DFT results

Ni15GaSi4 [P4/mmm] / r2SCAN / nearest neighbours (Ni–Si) 2.42 Å / nearest neighbours (Ni–Ni) 2.44 Å / nearest neighbours (Ni–Ga) 2.46 Å
orthorhombic Ca6Bi3O [Cmc2_1] / r2SCAN+rVV10 / nearest neighbours (Ca–O) 2.23 Å / nearest neighbours (Ca–Bi) 3.11 Å
CePtCl6 [C2/m] / r2SCAN+rVV10 / nearest neighbours (Pt–Cl) 2.32 Å / nearest neighbours (Ce–Cl) 2.52 Å
BaCaCd2F8 [Pmmm] / r2SCAN / nearest neighbours (Ca–F) 2.34 Å / nearest neighbours (Cd–F) 2.35 Å / nearest neighbours (Ba–F) 2.55 Å
Li6Pu2O7 [P-1] / r2SCAN / nearest neighbours (Li–O) 1.89 Å / nearest neighbours (Pu–O) 2.13 Å
orthorhombic Co2Pd2Pt [Immm] / r2SCAN / nearest neighbours (Co–Co) 2.61 Å / nearest neighbours (Co–Pt) 2.65 Å / nearest neighbours (Pd–Pt) 2.66 Å
tetragonal SrPdCuSb2 [P4/nmm] / r2SCAN / nearest neighbours (Cu–Sb) 2.67 Å / nearest neighbours (Pd–Sb) 2.67 Å / nearest neighbours (Sr–Sb) 3.47 Å
tetragonal MnCu3 [I4/mmm] / r2SCAN / nearest neighbours (Cu–Cu) 2.59 Å / nearest neighbours (Mn–Cu) 2.59 Å
TlAm2F8 [C2/m] / r2SCAN / nearest neighbours (Am–F) 2.27 Å / nearest neighbours (Tl–F) 2.86 Å
Ba2Au6AlGe [Immm] / r2SCAN / nearest neighbours (Au–Al) 2.51 Å / nearest neighbours (Au–Ge) 2.54 Å / nearest neighbours (Ba–Au) 3.52 Å
monoclinic CsLiSrCl4 [P2_1/m] / r2SCAN+rVV10 / nearest neighbours (Li–Cl) 2.28 Å / nearest neighbours (Sr–Cl) 2.88 Å / nearest neighbours (Cs–Cl) 3.34 Å
tetragonal SrPtGaAl2 [I4mm] / r2SCAN / nearest neighbours (Pt–Al) 2.51 Å / nearest neighbours (Pt–Ga) 2.58 Å / nearest neighbours (Sr–Ga) 3.24 Å
monoclinic SrIrSn2 [P2_1/m] / r2SCAN / nearest neighbours (Ir–Sn) 2.58 Å / nearest neighbours (Sr–Sn) 3.51 Å
tetragonal Fr2CuBrCl3 [I4mm] / r2SCAN+rVV10 / nearest neighbours (Cu–Cl) 2.30 Å / nearest neighbours (Cu–Br) 2.46 Å / nearest neighbours (Fr–Cl) 3.49 Å
trigonal KInPaCl6 [P-31c] / r2SCAN+rVV10 / nearest neighbours (Pa–Cl) 2.65 Å / nearest neighbours (K–Cl) 3.11 Å / nearest neighbours (In–Cl) 3.14 Å
monoclinic C14H8Cl4K2O5 [C2/c] / r2SCAN+rVV10 / nearest neighbours (H–O) 0.99 Å / nearest neighbours (H–C) 1.08 Å / nearest neighbours (C–O) 1.26 Å / nearest neighbours (C–C) 1.38 Å / nearest neighbours (C–Cl) 1.73 Å / nearest neighbours (K–O) 2.71 Å
tetragonal EuIn2Pb [P4/mmm] / r2SCAN / nearest neighbours (Eu–Pb) 3.32 Å / nearest neighbours (In–In) 3.32 Å
Ti5In2Si2 [Cmce] / r2SCAN / nearest neighbours (Si–Si) 2.38 Å / nearest neighbours (Ti–Si) 2.47 Å / nearest neighbours (Ti–In) 2.82 Å
TiMoGaC [P-3m1] / r2SCAN / nearest neighbours (Mo–C) 2.11 Å / nearest neighbours (Ti–C) 2.11 Å / nearest neighbours (Mo–Ga) 2.75 Å
orthorhombic NH4Al(BH4)4 [Fddd] / r2SCAN+rVV10 / nearest neighbours (N–H) 1.03 Å / nearest neighbours (H–B) 1.20 Å / nearest neighbours (H–Al) 1.84 Å
rhombohedral Sr3Ga2(SeO3)6 [R-3c] / r2SCAN / nearest neighbours (Se–O) 1.66 Å / nearest neighbours (Ga–O) 1.98 Å / nearest neighbours (Sr–O) 2.58 Å
Zr3Al [I4/mmm] / r2SCAN / nearest neighbours (Zr–Al) 3.04 Å / nearest neighbours (Zr–Zr) 3.04 Å
tetragonal Cu2BeGeSe4 [I-42m] / r2SCAN / nearest neighbours (Be–Se) 2.27 Å / nearest neighbours (Cu–Se) 2.38 Å / nearest neighbours (Ge–Se) 2.42 Å
orthorhombic Rh5Zn [Cmmm] / r2SCAN / nearest neighbours (Rh–Rh) 2.65 Å / nearest neighbours (Rh–Zn) 2.68 Å
Y3Pt4In4 [Immm] / r2SCAN / nearest neighbours (Pt–In) 2.72 Å / nearest neighbours (Y–Pt) 3.03 Å
orthorhombic Nd2Zn3Ge6 [Cmcm] / r2SCAN / nearest neighbours (Ge–Ge) 2.47 Å / nearest neighbours (Zn–Ge) 2.51 Å / nearest neighbours (Nd–Ge) 3.11 Å
monoclinic Tl2Hg2PtBr8 [C2/m] / r2SCAN+rVV10 / nearest neighbours (Pt–Br) 2.44 Å / nearest neighbours (Hg–Br) 2.47 Å / nearest neighbours (Tl–Br) 3.36 Å
KGaPH [P3m1] / r2SCAN / nearest neighbours (Ga–H) 1.63 Å / nearest neighbours (Ga–P) 2.39 Å / nearest neighbours (K–H) 2.56 Å
monoclinic Tl3Mn2Se4 [C2/c] / r2SCAN+rVV10 / nearest neighbours (Mn–Se) 2.46 Å / nearest neighbours (Tl–Se) 3.19 Å
monoclinic ZrSn2F8 [C2/m] / r2SCAN+rVV10 / nearest neighbours (Zr–F) 2.02 Å / nearest neighbours (Sn–F) 2.09 Å
orthorhombic SrAgAuGa2 [Imm2] / r2SCAN / nearest neighbours (Au–Ga) 2.54 Å / nearest neighbours (Ag–Ga) 2.57 Å / nearest neighbours (Ga–Ga) 2.63 Å / nearest neighbours (Sr–Au) 3.38 Å
tetragonal LaCrGa5 [P4/mmm] / r2SCAN / nearest neighbours (Cr–Ga) 2.60 Å / nearest neighbours (Ga–Ga) 2.67 Å / nearest neighbours (La–Ga) 3.14 Å